Ge2HfSiN4O2 (space group P1) was studied in PBEsol (remark: doubtful: it includes the strain energy of another functional's geometry), where its mixing energy relative to GeSiN2O and GeHfN2O in the Cm structure equals 31.63 meV atom⁻¹.